Simulation summary

When AlMoO4 (Cmmm) is calculated with r2SCAN, the volume is 9.9 Å³ per atom.

We ran r2SCAN on the (210) surface of NaFeO2 (Pna21) and found that its surface energy is 1.13 J/m².

When HfTaMoFe6 (I41md) is calculated with r2SCAN, the energy of formation is -0.06 eV per atom.

When Be2AlGe2N5 (P21) is calculated with r2SCAN, the calculated band gap is 4.22 eV.